| Crystal | Space group | Case | Theory | Remark | Result |
|---|---|---|---|---|---|
| gas-phase protolysis Ir(acac)(cod) + HN(CH3)2 → Ir(N(CH3)2)(cod) + Hacac | - | Hacac: acetylacetone (enol), acac: acetylacetonate, cod: 1,5-cyclooctadiene | ωB97X-D3(BJ) | - | Ir-N distance (new bond in the first product) 1.94 Å; Ir-N Mayer bond order (new bond in the first product) 0.84; Hirshfeld charge on the Ir in the first product 0.25 e; H-O distance (new bond in the second product) 1.01 Å; H-O Mayer bond order (new bond in the second product) 0.86 |
| porous OSG (SiCOH) with CH3/Si = 2/3 (Si27C18O45H54 cell) | - | reaction Si-O + CH3OH → Si-OCH3 + H-O of one molecule with one Si-O bond, mean over 3 typical bonds | r2SCAN+rVV10 | barely checked against measurements; the glass is a bond-switching model; probably about 0.2 eV too low, to judge by coupled cluster on molecules | transition-state energy (relative to the free gas and the empty glass) 1.32 eV; activation barrier (from the molecule's lowest state beside the bond) 1.77 eV |
| bond scission of adsorbed CH3C(CH2)CH3 that gives CH3C(CH)CH3* and H* on nickel (111) | - | - | RPBE//rev-vdW-DF2 | - | energy of the transition state relative to the gas-phase reactant 0.83 eV |
| aqueous conversion of [AsO2(C2O4)(OH)]²⁻ (distorted tetrahedral, singlet, ligand bound by 1 carboxyl O) to [As(C2O4)(OH)5]²⁻ (octahedral, singlet, ligand bound by 1 carboxyl O) | - | balanced by liquid water; ligand, in any protonation state: oxalate | LC-ωPBE-D3(BJ)/SMD//B3LYP-D4 with no outer waters | not checked against measurements | standard Gibbs energy change at 25 °C 23.9 kJ/mol |
| α-cristobalite SiO2(101) with 4.9 single silanols per nm² | - | band of the bend of OH bonded to B and Hf (the higher in wavenumber of 2 such; one mode per cell) at the reacting site after the step B-O-H* + HfCl4 → B-O-HfCl3* + HCl (earlier: BCl3 binds at O-H and loses Cl as HCl, then H2O replaces the grafted group's Cl with OH, releasing HCl (twice)), 1.6 nm² cell | DFT (PBEsol) | not checked against measurements; the product may have lower forms | infrared intensity (per cell, field normal to the surface) 0.2 km/mol |
| wurtzite GaN | P63mc | As on N's site next to Be on Ga's site, charge +1, atom: As with 1 Be at 2.21 Å, 1 N at 2.22 Å and 3 Ga at 2.30 to 2.50 Å, part of the defect | HSE06 ΔSCF on r2SCAN geometries | such values missed their lab check | core-level As 3d binding-energy shift (relative to As on Ga's site at charge +2) -3.44 eV |
| SiH4 adsorbed on Ni/Si-terminated NiSi(111) precovered with 6.9 Cl per nm² | - | 1.16 nm² cell | rev-vdW-DF2 | this method missed its lab check on clean surfaces | adsorption energy (negative if bound) -0.29 eV |
| Si4O5N2/Si(001) | - | Si dangling bond (backed by three Si, a model of the Pb1 centre) with added CH3 near the interface, 1.1 Å into the Si from interface 2 | HISS | one site in one model; shallow levels aren't counted; a lower structure may be missing; its depth differs with its charge | stable charge across the gap of Si 0.00 e |
| W(110) (clean) | - | band of the bend of NH bonded to C and two W (mixed with the bend of CH bonded to two C and W; the higher in wavenumber of 2 such; 2 modes per cell) at the reacting site after the step aniline → NHPh* + H* (aniline dissociates at a bond to H), 1.1 nm² cell | r2SCAN+rVV10 | the product may have lower forms | share of the named motion in the band 48 % |
| amorphous ternary oxide containing indium and zinc in a mole ratio of 2 to 1 | - | In atom (bonded to 6 O; 3.95 Å from the defect) at an O vacancy holding one H (charge +1; as H on metal; the missing O was bonded to 3 In; nearest metals In at 2.0 Å, In at 2.3 Å, In at 2.4 Å, In at 3.1 Å and In at 3.2 Å) | DFT (r2SCAN) | such values missed their lab check, which had only other elements; a learned potential made the glass; the structure isn't a minimum in HSE06 | quadrupole coupling C_Q of ¹¹⁵In -155 MHz; field-gradient asymmetry η 0.86 |
| AlH(CH3)2 adsorbed on Al/Sc-terminated Al3Sc(111) precovered with 2.5 (MeCp) per nm² | - | 2.03 nm² cell | RPBE//rev-vdW-DF2 | the same calculation in rev-vdW-DF2 missed its lab check on clean surfaces; the surface itself rearranges; the layer rearranges into a higher form than its reference, and a lower one may exist; an adsorbed state may be short-lived; may include a further rebuilding of the surface; the clean surface's cell may differ in width | change in adsorption energy from the clean surface (positive if weaker) 0.94 eV |
| scandium at the Σ11 [1-10](332) symmetrical tilt grain boundary in body-centered cubic molybdenum | - | 1.07 solute atoms per nm² | RPBE | the same calculation in r2SCAN missed its lab check | segregation energy from its most stable site in bulk Mo (negative if bound) (most stable site) -0.52 eV |
| polar orthorhombic (Pca21) ZrO2 with Ce on 12.5% of the cation sites | - | (001) film at 0% biaxial strain, one quasi-random Zr28Ce4O64 cell, uniform polarization reversal with the polar and spacer layers swapping roles | DFT (r2SCAN) | not checked against measurements | switching barrier 25.5 meV per formula unit; energy of the reversed state relative to the start, with the dopants left in place 5.1 meV per formula unit; spontaneous polarization (half the charge switched along c) 45.4 μC/cm² |
| beryllium monoxide (BeO) | P63mc | wurtzite structure, in shear on (10-10) along [-12-10], other stresses relaxed | DFT (PBEsol) | not checked against measurements | engineering shear strain at the peak stress 28 % |
| Sb substitutional at the Se site of freestanding single-layer GaSe | - | - | rev-vdW-DF2 | a lower bound, as the guest's own compounds aren't counted; not checked against measurements | formation energy when neutral (Ga-rich, with Sb from solid Sb) 1.10 eV; formation energy when neutral (Se-rich, with Sb from solid Sb) 2.16 eV |
| Si2N2O | - | recoiling Si atom, sinoite structure, axes c < b < a, bonded to 3 N and 1 O, 200-atom cell at 0 K, kicked about 3° off the line of one of its bonds, away from that neighbour, 68° from pointing at a bonded neighbour, 81° from the c axis, on a line that passes 1.6 Å from the N atom 0.7 Å ahead | r2SCAN molecular dynamics | - | farthest excursion of the struck atom (after a recoil of 11.9 eV) 1.97 Å; farthest excursion of the struck atom (after a recoil of 14.3 eV) 2.21 Å; farthest excursion of the struck atom (after a recoil of 17.2 eV) 2.53 Å; farthest excursion of the struck atom (after a recoil of 18.8 eV) 2.73 Å; farthest excursion of the struck atom (after a recoil of 20.6 eV) 3.04 Å; farthest excursion of the struck atom (after a recoil of 22.6 eV) 3.47 Å |
| zircon-type hafnium(IV) silicate | - | point defect Mn_Hf, charge +2, spin 5/2, about Cs symmetry, nucleus: Hf with 8 O at 2.07 to 2.34 Å, 3.37 Å from the atom with the most spin | PBEsol on HSE06 geometries | - | net spin on the atom (in its Voronoi cell) 0.002 electrons |
| amorphous In2O3 (a-In2O3) | - | O atom (bonded to 4 In; 3.04 Å from the defect) at an O vacancy (charge +2; the missing O was bonded to 3 In; nearest metals In at 2.3 Å, In at 2.3 Å, In at 2.6 Å, In at 3.0 Å and In at 3.5 Å) | DFT (r2SCAN) | such values missed their lab check; a learned potential made the glass; includes a lasting rearrangement of the glass | quadrupole coupling C_Q of ¹⁷O 2.22 MHz; field-gradient asymmetry η 0.89 |
| In-Ga-Zn oxide (amorphous, 2:3:1 metal atomic ratio) | - | O atom (bonded to 2 In, 1 Ga and 1 Zn at 1.88 to 2.51 Å), defect-free, quenched sample 4 | DFT (r2SCAN) | such values missed their lab check; a learned potential made the glass | quadrupole coupling C_Q of ¹⁷O -4.68 MHz; field-gradient asymmetry η 0.52 |
| Li-substituted m-phase HfO2 (P21/c) with a Li cation fraction of 6.25% and a compensating O-vacancy fraction of 4.69% | - | stress-free, one quasi-random Hf30Li2O61 cell | r2SCAN+rVV10 | - | effective coordination number of Li 4.7; mean bond length of Li 2.073 Å; effective coordination number of Hf 6.5; mean bond length of Hf 2.114 Å; effective coordination number of O 3.4; mean bond length of O 2.116 Å |
| Cl substituting for N at the Σ5 (210)[001] symmetric tilt grain boundary in rock-salt TiN | - | one solute atom per 0.80 nm² | DFT (r2SCAN) | not checked against measurements; may not be fully relaxed; the solute relaxes over 1 Å off that site | segregation energy from a substitutional site in bulk TiN (negative if bound) (most stable site) -2.71 eV |
| In-Ga-Zn oxide (amorphous, 1:1:4 metal atomic ratio) | - | O atom (bonded to 1 In, 1 Ga and 2 Zn; 2.93 Å from the defect) at an O vacancy (charge +2; the missing O was bonded to 1 In, 1 Ga and 2 Zn; nearest metals Zn at 2.6 Å, In at 2.6 Å, Ga at 2.7 Å, Zn at 2.8 Å and Ga at 3.2 Å) | LAK on r2SCAN geometries | such values missed their lab check; a learned potential made the glass; the sign means little, as η is near 1 | quadrupole coupling C_Q of ¹⁷O -3.82 MHz |
| initially bare Si(111), with adatoms and rest atoms (2×2), after adsorbing 2.6 Cl per nm² | - | reaction Cl(g) → Cl(surface), 1.53 nm² cell | HSE06//r2SCAN+rVV10 | r2SCAN+rVV10 missed its lab check on metals; a rebuilt layer, which a real surface needn't reach | mean reaction energy (from zero up to this coverage) -4.09 eV |
| α-aluminum(III) oxide | - | point defect Co_i, charge +2, spin 3/2, about Ci symmetry, nucleus: Al with 6 O at 1.83 to 2.01 Å, 3.69 Å from the atom with the most spin, mean of 2 alike | PBEsol on HSE06 geometries | the sign means little, as η is near 1 | quadrupole coupling eQVzz/h of ²⁷Al 2.41 MHz |
| the gas-phase ligand exchange CuCl + Si(CH3)3(N(CH3)2) → Cu(N(CH3)2) + SiCl(CH3)3 | - | - | r2SCAN-D4//ωB97X-D3(BJ) | not checked against measurements | reaction enthalpy at 298 K 69.5 kJ/mol |
| H interstitial in amorphous Al-Sn-Zn-O (Al:Sn:Zn = 1:2:4) | - | mean over sites, Fermi level at the conduction band minimum, against ½H2 | DD-PBE0 | a learned potential made the glass; not checked against measurements | formation energy (charge +1) -0.07 eV; formation energy (charge -1, counting only the hydride at -1) 0.30 eV |
| the reaction CH3NC* → CH2NC* + H* on Ni-terminated δ-Ni2Si(100) (axes b < a < c) precovered with 15.3 Si per nm² | - | 1.05 nm² cell | rev-vdW-DF2 | this method missed its lab check on clean surfaces' barriers; the barrier may be too high, as the path starts above the reactants' lowest state; the surface itself rearranges | activation barrier from the adsorbed reactant 1.17 eV; reverse activation barrier from the separately adsorbed products 1.09 eV; energy of the transition state less that on the clean surface, both relative to the gas 0.46 eV |
| aqueous H2O2 etch step on an oxidized Ge nitride surface (cluster GeF3-NH2, Ge-N bond broken, O-O bond kept) | - | 3 further explicit waters, etchant at 1 mol/L, associative path | r2SCAN-D4/SMD//B3LYP-D4 | this method missed its lab check | Gibbs energy of the reactant complex relative to the separated reactants (25 °C) 26.2 kJ/mol; Gibbs energy of the first intermediate relative to the separated reactants (adduct, 25 °C) -9.3 kJ/mol; Gibbs energy of the second transition state relative to the separated reactants (H transfer, 25 °C) -11.8 kJ/mol; Gibbs energy of the second intermediate relative to the separated reactants (adduct, 25 °C) -21.1 kJ/mol; Gibbs energy of the third intermediate relative to the separated reactants (adduct, 25 °C) -51.6 kJ/mol; Gibbs energy of the fourth transition state relative to the separated reactants (Ge-O forms, 25 °C) -43.8 kJ/mol |
| CH3CH2I* dissociation to CH3CHI* and H* on the PhEt-covered Ru(0001) surface (1.3 PhEt/nm²) | - | 1.59 nm² cell, PhEt: ethylbenzene | optB88-vdW//rev-vdW-DF2 | the same calculation in rev-vdW-DF2 missed its lab check on clean surfaces' barriers; the clean surface's cell may differ in width; the clean surface's value is doubtful; further bonds break past the saddle; the top lies below the separated reactants or products | energy of the transition state less that on the clean surface, both relative to the gas 0.91 eV |
| hydroxylated m-HfO2(-111) surface (OH coverage: 2.3 nm⁻² terminal, 2.3 nm⁻² bridging) | - | band of the antisymmetric Hf-O stretch of O bonded to two Hf and Mo (one mode per cell) at the reacting site before the step O-MoF5* + H2O → O-MoF4(OH)* + HF (earlier: MoF6 binds at O-H and loses F as HF), 1.3 nm² cell | r2SCAN+rVV10 | other bonds also changed, which the equation doesn't show | mean length of the stretching bonds 2.164 Å; Cartesian force constant between the bond's two atoms (along the bond) 4.2 eV/Å²; share of the named motion in the band 67 % |
| aluminium nitride (AlN) | - | C_N–C_N complex, charge +3, spin 1/2, about Cs symmetry, nucleus: N with 5 Al at 1.87 to 2.19 Å, 4.34 Å from the atom with the most spin | hybrid DFT (HSE06) | - | isotropic ¹⁴N hyperfine coupling a 3.41 MHz; axial ¹⁴N hyperfine coupling b (A∥ = a + 2b) 0.84 MHz; quadrupole coupling eQVzz/h of ¹⁴N 1.09 MHz; field-gradient asymmetry η 0.43; net spin on the atom (in its Voronoi cell) 0.016 electrons; net s spin on the atom (in its PAW sphere) 0.001 electrons |
| reaction Si3H8* → SiH3SiH2* + SiH3* on Si-terminated MnP-type RhSi(011) (axes b < a < c) precovered with 10.1 F per nm² | - | 1.58 nm² cell | RPBE//rev-vdW-DF2 | the layer has a lower arrangement that the search missed; the surface itself rearranges; counts from the reactant's rearranged layer; the top may be too high, as its layer is in a higher form than the reactant's; may include a further rebuilding of the surface; only an estimate, as no saddle converged; it binds differently on the clean surface; the clean surface's value is doubtful | energy of the transition state less that on the clean surface, both relative to the gas 1.17 eV |